Simulation summary

crystal	symmetry	system	functional	remark	result
Cu3VSe4	P-43m	interstitial H	r²SCAN with HSE06 band edges	-	transition level ε(+/0) measured from the VBM 0.76 eV; transition level ε(+/0) measured down from the CBM 0.97 eV; transition level ε(0/-) measured from the VBM 1.31 eV; transition level ε(0/-) measured down from the CBM 0.42 eV
K-phase YSiO2N	C2/c	C on O's site, site 8f at 0.16 0.48 0.7	r²SCAN with HSE06 band edges	By its imaginary polar vibration the perfect crystal would distort at 0 K, and these numbers are for the undistorted form	emission FWHM at 300 K for hole capture in charge state -2 0.69 eV
L10 iron palladium	-	(001) surface, Pd-terminated, with Fe beneath	DFT-r2SCAN	-	electron work function 4.62 eV
Y3AsO6	Cmc21	(110) surface, ending in O over As and, on the other side, ending in Y over O	DFT-r2SCAN	-	mean surface energy γ 0.79 J/m²; mean surface stress (f_xx + f_yy)/2 (tension positive) 0.6 N/m
tetragonal Mg₂ZnN₂	I4/mmm	missing N atom	r²SCAN with HSE06 band edges	further charges may be stable	transition level ε(2+/+) measured from the VBM 0.42 eV; transition level ε(2+/+) measured down from the CBM 0.91 eV; transition level ε(+/0) measured down from the CBM 0.04 eV
Ca2Ti7O16	R-3	(2-1-13) surface, ending in 5 O over 3 O, from the bulk band edges	DFT-HSE06	-	IP 7.81 eV
monoclinic AgInTeSe	Cc	interstitial H, in the growth that favours it most	r²SCAN+rVV10 with HSE06 band edges	further charges may be stable	defect formation energy at the valence band maximum (q = +1) 0.98 eV; defect formation energy at the valence band maximum (q = -1) 2.78 eV
cubic Na₈GeAs₄	Fd3̄m	small electron polaron	DFT-r2SCAN	no self-trapped carrier was found	self-trapping energy E_ST 0.00 eV